{"formula": "PtCo2Ni2Al5", "sg": "R3m", "xc": "DFT-PBEsol", "electronic DOS in a window of about ±0.2 eV centered on the Fermi energy [states/eV per atom]": 0.653}
{"formula": "Cu₅Ni", "sg": "R32, rhombohedral", "xc": "hybrid DFT (HSE06)", "electronic DOS in a window of about ±0.2 eV centered on the Fermi energy [states/eV per atom]": 0.284}
{"formula": "GaNi₂Pt", "sg": "I4̄m2, tetragonal", "xc": "MS2", "electronic DOS in a window of about ±0.2 eV centered on the Fermi energy [states/eV per atom]": 1.326, "Fermi-surface average of v_F [10⁵ m/s]": 2.136}
{"formula": "Ti3Cr2C2N3", "sg": "R3m", "xc": "DFT-PBEsol", "electronic DOS in a window of about ±0.2 eV centered on the Fermi energy [states/eV per atom]": 0.516, "degree of spin polarisation around E_F [%]": 31.99, "largest atomic spin magnetic moment [μ_B]": 2.182}
{"formula": "alpha-ThSi2-type LaSi2", "sg": "I41/amd", "xc": "r2SCAN-L", "electronic DOS in a window of about ±0.2 eV centered on the Fermi energy [states/eV per atom]": 0.469}
{"formula": "Fe3AlGe2", "sg": "P6/mmm", "xc": "DFT-PBEsol", "electronic DOS in a window of about ±0.2 eV centered on the Fermi energy [states/eV per atom]": 0.557, "degree of spin polarisation around E_F [%]": -57.96, "largest atomic spin magnetic moment [μ_B]": 1.463, "magnetocrystalline anisotropy energy density (positive for an easy axis) [MJ/m³]": 0.960, "orbital magnetic moment of the most magnetic element [μ_B]": 0.051}
{"formula": "Ni₃Zr₅", "sg": "P4/mmm, tetragonal", "xc": "HLE17", "electronic DOS in a window of about ±0.2 eV centered on the Fermi energy [states/eV per atom]": 1.175}
{"formula": "Zn₃Pt₂Ce", "sg": "P6/mmm, hexagonal", "case": "biaxial ε_∥ = -3%, (0001) plane", "xc": "DFT (r2SCAN)", "electronic DOS in a window of about ±0.2 eV centered on the Fermi energy [states/eV per atom]": 1.115, "degree of spin polarisation around E_F [%]": 52.79, "largest atomic spin magnetic moment [μ_B]": 0.491}
{"formula": "Hg₃GeS₂Se₂", "sg": "Cmmm, orthorhombic", "xc": "hybrid DFT (HSE06)", "electronic DOS in a window of about ±0.2 eV centered on the Fermi energy [states/eV per atom]": 0.166}
{"formula": "Ag₃AuCa", "sg": "I4mm, tetragonal", "case": "using the CaAuCd₃ cell parameters", "xc": "LAK", "electronic DOS in a window of about ±0.2 eV centered on the Fermi energy [states/eV per atom]": 0.388}
{"formula": "AlAu₂BO₄", "sg": "I4̄, tetragonal", "case": "using the Ag₂AlBO₄ cell parameters", "xc": "vdW-DF2", "electronic DOS in a window of about ±0.2 eV centered on the Fermi energy [states/eV per atom]": 0.517}
{"formula": "LaNi4Si", "sg": "Cmmm", "xc": "DFT (r2SCAN)", "electronic DOS in a window of about ±0.2 eV centered on the Fermi energy [states/eV per atom]": 0.582}
{"formula": "In₃Cd₂ZnNb", "sg": "C2/m, monoclinic", "xc": "vdW-DF", "electronic DOS in a window of about ±0.2 eV centered on the Fermi energy [states/eV per atom]": 0.279}
{"formula": "Mn₂B", "sg": "I4/mcm, tetragonal", "case": "biaxial ε_∥ = -1.5%, (001) plane", "xc": "r2SCAN+rVV10", "electronic DOS in a window of about ±0.2 eV centered on the Fermi energy [states/eV per atom]": 0.835}
{"formula": "Co₂Mo₃Nb₄", "sg": "P3̄m1, trigonal", "xc": "DFT (r2SCAN)", "electronic DOS in a window of about ±0.2 eV centered on the Fermi energy [states/eV per atom]": 0.781, "degree of spin polarisation around E_F [%]": 37.66, "largest atomic spin magnetic moment [μ_B]": 1.652}
{"formula": "Ni₂FeTe₄", "sg": "C2/m, monoclinic", "xc": "AM05", "electronic DOS in a window of about ±0.2 eV centered on the Fermi energy [states/eV per atom]": 0.823, "degree of spin polarisation around E_F [%]": -14.35, "largest atomic spin magnetic moment [μ_B]": 0.532}